{"formula": "intermediate of the gas-phase ligand exchange Ta((CH3)3CN)(N(CH3)2)3 + SiH2Cl2 → Ta((CH3)3CN)(N(CH3)2)2Cl + SiH2ClN(CH3)2", "case": "singlet, with both the old and the new bonds", "xc": "ωB97X-D3(BJ)", "Ta–N distance (bond broken in the reaction) [angstrom]": 2.21, "Mayer bond order of the reaction's scissile Ta–N bond": 0.52, "Si–Cl distance (bond broken in the reaction) [angstrom]": 2.18, "Mayer bond order of the reaction's scissile Si–Cl bond": 0.82, "d(Ta–Cl) for the bond formed by the reaction [angstrom]": 2.67, "Mayer bond order (MBO) of the Ta–Cl bond created during the reaction": 0.40}